Compound	Symmetry	Theory	Result
CaRh$_{2}$B$_{2}$	Fddd, no. 70	r2SCAN	plasma energy 2.4 eV; root mean square Fermi speed 0.45 ×10⁶ m/s; coupling weighted logarithmic mean phonon energy 25 meV; coupling weighted root mean square phonon energy 37 meV; lambda times mean square phonon energy 310 meV²; phonon energy below which half of lambda lies 24 meV
W$_{3}$Mo	Immm, no. 71	PBEsol with spin–orbit coupling	plasma energy 7.1 eV; root mean square Fermi speed 0.83 ×10⁶ m/s; states of both spins at Fermi level 0.44 per eV per atom; electron phonon coupling lambda 0.29; transport electron phonon coupling 0.27; phonon energy below which half of the transport coupling lies 21 meV
orthorhombic MnCoSi	Pnma	PBEsol	plasma energy (carriers by spin, majority) 1.8 eV; states at Fermi level (carriers by spin, majority) 0.28 per eV per atom; electron phonon coupling lambda (carriers by spin, majority) 0.20; transport electron phonon coupling (carriers by spin, majority) 0.20; plasma energy (carriers by spin, minority) 1.6 eV; states at Fermi level (carriers by spin, minority) 0.59 per eV per atom
YVB4	Pbam	PBEsol	plasma energy 1.8 eV; root mean square Fermi speed 0.27 ×10⁶ m/s; coupling weighted logarithmic mean phonon energy 43 meV; coupling weighted root mean square phonon energy 54 meV; lambda times mean square phonon energy 380 meV²; phonon energy below which half of lambda lies 43 meV
Nb$_{3}$AsTe$_{3}$	P6$_{3}$/m, no. 176	PBEsol with spin–orbit coupling	plasma energy 1.7 eV; root mean square Fermi speed 0.29 ×10⁶ m/s; states of both spins at Fermi level 0.30 per eV per atom; electron phonon coupling lambda 0.22; transport electron phonon coupling 0.23; phonon energy below which half of the transport coupling lies 16 meV
hexagonal YPdAl	-	r2SCAN	plasma energy (a) 3.5 eV; plasma energy (c) 5.5 eV
zeta-Fe2N-type V$_{2}$C	-	r2SCAN	plasma energy (a) 2.6 eV; plasma energy (b) 2.1 eV; plasma energy (c) 2.8 eV
Zr$_{4}$C$_{2}$SbSe	P$\bar{6}$m2, no. 187	r2SCAN	plasma energy (a) 4.3 eV; plasma energy (c) 2.2 eV
YNi2Ge2	I4/mmm	r2SCAN	plasma energy (a) 4.5 eV; plasma energy (c) 5.7 eV
V$_{6}$C$_{5}$	P3$_{1}$12, no. 151	PBEsol	plasma energy 2.2 eV; root mean square Fermi speed 0.18 ×10⁶ m/s; states of both spins at Fermi level 0.53 per eV per atom; electron phonon coupling lambda 0.34; transport electron phonon coupling 0.33; phonon energy below which half of the transport coupling lies 38 meV
Ba2Ni5Ge4	C2/m	r2SCAN	plasma energy 3.0 eV; root mean square Fermi speed 0.34 ×10⁶ m/s; states of both spins at Fermi level 0.57 per eV per atom; electron phonon coupling lambda 0.61; transport electron phonon coupling 0.56; phonon energy below which half of the transport coupling lies 9.1 meV
B2 RhZn	-	r2SCAN	plasma energy 7.3 eV; root mean square Fermi speed 0.78 ×10⁶ m/s; states of both spins at Fermi level 0.45 per eV per atom; electron phonon coupling lambda 0.21; transport electron phonon coupling 0.22; phonon energy below which half of the transport coupling lies 14 meV